Simulation summary

At the B2GP-PLYP-D3(BJ)//ωB97X-D3(BJ) level, the gas-phase ion-pair formation e⁻ + (CF3CO)2O → CF3C(O)OC(O)CF2⁺ (rearranged) + F⁻ + e⁻ (parent molecule: trifluoroacetic anhydride) (remark: not checked against measurements) shows a thermochemical threshold Eth(0 K) of 9.60 eV.
At the r2SCAN-D4//ωB97X-D3(BJ) level, the gas-phase ion-pair formation e⁻ + GeMe3Et → GeMe3⁺ + C2H5⁻ + e⁻ (remark: not checked against measurements) shows a thermochemical threshold Eth(0 K) of 9.78 eV.